First-principles data

Formula, Space group, Functional, Remark, Result
Ag1 Mg1 Na1 Si1 Te4, I-4, r²SCAN, without LO-TO splitting, highest phonon wavenumber at q = 0 (without LO–TO splitting) 350 cm^-1
Au1 Cr1 O2, Cmcm, MACE-MPA-0 (machine-learned potential), -, G_VRH 51.59 GPa; Young's modulus (Voigt–Reuss–Hill average) 136.5 GPa; maximum zone-centre vibrational frequency of the computational cell 562.5 cm^-1; ν_VRH 0.323; isotropic aggregate V_P 4.646 km/s; polycrystalline shear wave velocity 2.374 km/s